## diamond-cubic germanium (Fd$\bar{3}$m), point defect B$_{i}$, [defect] = 1×10²⁰ cm⁻³, q = -1, ignoring scattering from mobile carriers
HSE06 (partly with r²SCAN force constants) + T-matrix and Boltzmann transport results
remark: the same calculation in r2SCAN missed its lab check on dopants that give free carriers; rough, as its electronic state depends on the k-points
lattice thermal conductivity suppression (1 − κ$_{L}$/κ$_{L}$,0) at 300 K: 53 %
additional thermal resistivity at 300 K: 17 m K/kW

## zinc-blende InP (F-43m), K on In's site, charge -2, K relaxed off the site, no free-carrier scattering, 1e20 defects/cm³
PBEsol (partly with r²SCAN force constants) + T-matrix and Boltzmann transport results
remark: the same calculation in r2SCAN missed its lab check on dopants that give free carriers; the defect's scattering is probably a little low
lattice thermal conductivity suppression (1 − κ$_{L}$/κ$_{L}$,0) at 300 K: 75 %
additional thermal resistivity at 300 K: 57 m K/kW

## wurtzite beryllium oxide, point defect Ga$_{Be}$, q = -1, defect density 1×10²⁰ cm⁻³, without phonon-carrier scattering, orientational average
PBEsol (partly with r²SCAN force constants) + T-matrix and Boltzmann transport results
remark: the same calculation in r2SCAN missed its lab check on dopants that give free carriers; the defect's scattering is probably a little low
lattice thermal conductivity suppression (1 − κ$_{L}$/κ$_{L}$,0) at 300 K: 69 %
additional thermal resistivity at 300 K: 6.0 m K/kW

## zincblende GeSi, point defect N$_{i}$, ordered approximant, net defect charge +1 e, 1×10²⁶ defects/m³, e-ph scattering omitted
HSE06 (partly with r²SCAN force constants) + T-matrix and Boltzmann transport results
remark: the same calculation in r2SCAN missed its lab check on dopants that give free carriers; rough, as its electronic state depends on the k-points; the real, disordered material conducts heat much less well
lattice thermal conductivity suppression (1 − κ$_{L}$/κ$_{L}$,0) at 300 K: 68 %
additional thermal resistivity at 300 K: 16 m K/kW

## aluminum antimonide (F$\bar{4}$3m), point defect Fe$_{Al}$, 1×10^20 uncharged defects per cm³, each with 5 unpaired electrons
r²SCAN + T-matrix and Boltzmann transport results
remark: this method missed its lab check; leaves out scattering by the defect's spin or reorientation
lattice thermal conductivity suppression (1 − κ$_{L}$/κ$_{L}$,0) at 300 K: 41 %
additional thermal resistivity at 300 K: 11 m K/kW

## cubic diamond (carbon), point defect I$_{C}$, 1 × 10²⁰ cm⁻³ defects in the +2 charge state, 1 unpaired electron each, excluding scattering by free carriers
HSE06 (partly with r²SCAN force constants) + T-matrix and Boltzmann transport results
remark: the same calculation in r2SCAN missed its lab check on dopants that give free carriers; leaves out scattering by the defect's spin or reorientation; from a small supercell, whose images affect the defect strongly
lattice thermal conductivity suppression (1 − κ$_{L}$/κ$_{L}$,0) at 300 K: 87 %
additional thermal resistivity at 300 K: 2.5 m K/kW